Calculated properties

Within LAK, BiNbO<sub>4</sub> (bismuth niobate) (Cmc2<sub>1</sub>) (+2% strain along the [010] axis, no transverse cell relaxation) is found to have an electron effective mass of 1.08 m_e.
Within optB88-vdW, C<sub>24</sub>H<sub>28</sub>N<sub>2</sub>O<sub>4</sub> (C2/c) (at 1 GPa) is found to have an electron effective mass of 1.62 m_e.
Na<sub>2</sub>CdSiSeS<sub>3</sub> (Cmm2) was studied in PBEsol, where its electron effective mass equals 0.25 m_e.
Within optPBE-vdW, C<sub>10</sub>H<sub>8</sub>Cl<sub>2</sub>F<sub>2</sub>N<sub>2</sub>Pt (P-1) is found to have an electron effective mass of 2.56 m_e.
Cs3MnO4 (I-42m) was studied in r²SCAN (remark: doubtful: two programs disagree under PBEsol), where its electron effective mass equals 2.54 m_e.
Pb<sub>3</sub>ZrTiSnO<sub>9</sub> (Cm) (-1.5% biaxial strain parallel to (010)) was studied in r²SCAN, where its electron effective mass equals 0.47 m_e.
Na<sub>2</sub>SnCl<sub>4</sub> (Cmmm) (at the lattice parameters of Na<sub>2</sub>SnBr<sub>4</sub>) was studied in HSE06 (remark: doubtful), where its electron effective mass equals 0.74 m_e.
PbCa<sub>3</sub>S<sub>4</sub> (Cmmm) was studied in PBEsol, where its electron effective mass equals 0.47 m_e.
Within HISS, Ba<sub>2</sub>MnP<sub>2</sub>O<sub>8</sub> (C2/m) (-0.8% biaxial strain parallel to (001)) is found to have an electron effective mass of 0.83 m_e.
Si<sub>2</sub>H<sub>7</sub>NS (Cc) was studied in r2SCAN+rVV10, where its electron effective mass equals 0.68 m_e.
ZrMo2O8 (P-3m1) (+2% uniaxial strain along [1-100]) was studied in vdW-DF-C09, where its electron effective mass equals 0.78 m_e.
C<sub>2</sub>Cl<sub>4</sub>N<sub>3</sub>P (Cmcm) (-3% strain along the [001] axis, no transverse cell relaxation) was studied in r2SCAN+rVV10 (remark: doubtful), where its electron effective mass equals 3.22 m_e.
Within PBEsol, Al2Ti2O7 (C2/c) (at 6 GPa) is found to have an electron effective mass of 2.17 m_e.
Within HSE06+D3, CIP (Pmmn) is found to have an electron effective mass of 0.75 m_e.
MgCd<sub>3</sub>Se<sub>3</sub>Te (Amm2) was studied in HSEsol, where its electron effective mass equals 0.13 m_e.
CH<sub>4</sub>N<sub>2</sub>Se (Pmc2<sub>1</sub>) (at the lattice parameters of CH<sub>4</sub>N<sub>2</sub>S) was studied in TASK (remark: doubtful: a control may not isolate what it is meant to, or may not be quite as described), where its electron effective mass equals 1.50 m_e.
LaAg<sub>2</sub>BiO<sub>2</sub>Se<sub>2</sub> (P4mm) was studied in r²SCAN, where its electron effective mass equals 0.19 m_e.
SrZnO2 (R-3m) (+1% biaxial strain in the (10-10) plane) was studied in HSE06, where its electron effective mass equals 0.52 m_e.
Within PBEsol, Cs2LiNF6 (Fm-3m) (at 9 GPa) is found to have an electron effective mass of 1.80 m_e.
InTeBr (C2/m) was studied in rev-vdW-DF2, where its electron effective mass equals 0.62 m_e.
Within r2SCAN+D3(BJ), C4H6N2S2Sn (Pmmn) is found to have an electron effective mass of 1.26 m_e.
C<sub>10</sub>H<sub>4</sub>N<sub>4</sub>S<sub>4</sub> (P2<sub>1</sub>/c) (at 6 GPa) was studied in HSE06+D3, where its electron effective mass equals 2.70 m_e.
Ga<sub>2</sub>Zn<sub>2</sub>O<sub>5</sub> (P-3m1) was studied in r2SCAN+rVV10, where its electron effective mass equals 0.26 m_e.
Within HSE06, CaPb<sub>3</sub>Ge<sub>2</sub>O<sub>8</sub> (C2) (uniaxial strain ∥ [010]: -0.5%) is found to have an electron effective mass of 1.21 m_e.
ZrPtS<sub>4</sub> (P2/m) ((100) biaxial strain, ε<sub>∥</sub> = +2%, ε<sub>⊥</sub> = 0) was studied in rev-vdW-DF2, where its electron effective mass equals 0.45 m_e.
Within HSEsol, C<sub>10</sub>H<sub>22</sub>MnN<sub>4</sub>O<sub>16</sub>P<sub>4</sub> (P-1) (at 5 GPa) (remark: doubtful) is found to have an electron effective mass of 6.28 m_e.
Within r2SCAN+D3(BJ), C<sub>3</sub>H<sub>5</sub>N<sub>3</sub>O<sub>8</sub> (Cmc2<sub>1</sub>) (-1.5% biaxial strain parallel to (001)) (remark: doubtful) is found to have an electron effective mass of 6.32 m_e.
Within r²SCAN, Ag<sub>2</sub>O<sub>3</sub> (silver(III) oxide) (Fdd2) (-2% biaxial strain parallel to (100)) is found to have an electron effective mass of 0.88 m_e.
SnO (Cmce) (at 4 GPa) was studied in GLLB-SC, where its electron effective mass equals 0.28 m_e.
Within rVV10, C10H6Se2 (P-1) is found to have an electron effective mass of 1.33 m_e.
GeP4S7 (P-3m1) was studied in GLLB-SC, where its electron effective mass equals 0.35 m_e.
HfMo<sub>2</sub>S<sub>8</sub> (P-3m1) was studied in TASK, where its electron effective mass equals 0.70 m_e.